clean Ru(0001) surface, Ru atom (in C14H16Ru; bonded to 10 C, and to Ru of the surface) of reacted Ru(EtCp)2 (split into C14H16Ru (on Ru) and 2 × H (on Ru)), surface concentration Γ = 0.99 nm⁻² by r2SCAN on r2SCAN+rVV10 geometries (remark: other products may be lower) => Bader atomic charge q(Ru) in the electronic ground state 0.60 e, Bader charge of Ru with the core hole (hole charge included) 0.33 e, gain in QTAIM electron population of the adsorbate due to the core hole (exaggerates the charge transfer) 0.79